Simulation summary

crystal, space group, theory, result
orthorhombic lanthanum iridium telluride (La₄IrTe₃), Cmmm, r2SCAN+rVV10, elastic constant (C12) 33.5 GPa; elastic constant (C22) 105 GPa; elastic constant (C23) 30.1 GPa
Ag5Zn2Al2, P-1, r²SCAN, elastic constant (C24) -9.2 GPa; elastic constant (C25) -3.5 GPa; elastic constant (C35) -1.5 GPa